Q: What does OFR2 give for ZnAl<sub>4</sub>Sb<sub>4</sub>S (R3m) (under +3.38% shear between [0001] and [1-100])?
A: The E<sub>strain</sub> is 2.501 meV atom⁻¹ and the shear stress is 0.849 GPa.

Task: estimate the PBEsol+D3 result for CdInPSe (R3m) (-4.5% uniaxial strain along [0001]).
Answer: calculated minimum vertical band gap 0.310 eV

Task: estimate the PET-OMat-S (machine-learned potential) result for TiMoN (P31m).
Answer: lowest zone-centre optic mode frequency (negative when imaginary) 152.4 cm⁻¹

Q: What does MACE-MPA-0 (machine-learned potential) give for Ta<sub>2</sub>AlCo<sub>5</sub> (C222) (uniaxial strain ∥ [100]: +1.2%) (remark: without LO-TO splitting)?
A: The highest Γ-point phonon frequency is 322 cm⁻¹.

Q: What does HSE12s give for Sr<sub>2</sub>GaO<sub>4</sub> (I4/mmm) (remark: doubtful: the average over energy may be far from the value at the Fermi level itself, and can even change the other way)?
A: The electronic DOS in a window of about ±0.2 eV centered on the Fermi energy is 0.750 states/eV per atom.

Q: What does DFT (PBEsol) give for Ba<sub>2</sub>SrTi<sub>3</sub>O<sub>9</sub> (P3m1)?
A: The lowest zone-centre optic mode frequency (negative when imaginary) is 98.25 cm⁻¹, the average high-frequency dielectric constant is 6.090, the lattice thermal conductivity (κ<sub>xx</sub> + κ<sub>yy</sub> + κ<sub>zz</sub>)/3 at 300 K is 4.085 W/(m·K), the κ<sub>ph</sub>(300 K) perpendicular to the c axis is 4.131 W/(m·K), the phonon thermal conductivity along the c-axis at 300 K is 3.995 W/(m·K) and the κ<sub>l</sub>,avg (300 K, no isotope scattering) is 4.094 W/(m·K).

Q: What does PET-OMat-S (machine-learned potential) give for CsK<sub>3</sub>AuCl<sub>3</sub> (Pm-3m) (-3% (111) biaxial strain)?
A: The V/N is 37 Å3/atom.

Q: What does rev-vdW-DF2 give for Hg<sub>3</sub>SSe<sub>2</sub> (C2/c) (remark: doubtful: it includes the strain energy of another functional's geometry)?
A: The heat of formation is -0.1 eV per atom.